Crystal, Symmetry, System, Functional, Remark, Result
CoMnS3, No. 11, "(010) surface, film thickness 6.5 Å", PBEsol+DMFT, -, max. long-lived d moment (PM state) 1.410 μ_B; largest instantaneous d-shell magnetic moment 2.337 μ_B; quasiparticle mass renormalisation 2.019
MgSc2Au, No. 123, -, DFT-LDA, -, mean density of states in a window of roughly ±0.4 eV centred on E_F 0.798 states/eV per atom
Al4Zr2C5, No. 166, "B_C (next to 5 Al), 1-in-15 replacement", PET-MAD-S 1.6 (machine-learned potential), -, energy of substitution 2.5 eV
Cs2PtH4, No. 136, "(100) surface, film thickness 6.1 Å", PET-OMAD-S+D3(BJ) (machine-learned potential), -, surface energy 0.3 J m-2
SmCoIn5, P4/mmm, "neutral In vacancy (12-fold site), 28-atom cell", BEEF-vdW, not the ground state, mean density of states in a window of roughly ±0.4 eV centred on E_F 1.298 states/eV per atom; degree of spin polarisation around E_F 58.52 %; net spin magnetization integrated over the cell 23.17 μ_B; largest single-site spin moment (m_max) 5.483 μ_B
Sr2Ti2As2OF2, No. 139, "(100) surface, film thickness 8.0 Å", GGA-PBEsol, -, surface energy 1.1 J m-2
TiNiSnS3, No. 11, "2D sheet, 1-layer", r2SCAN+rVV10, -, cleaving energy 0.6 J m-2
Cs2PbSn2Te4, No. 12, "(010) surface, film thickness 8.8 Å", r²SCAN, -, surface energy 0.2 J m-2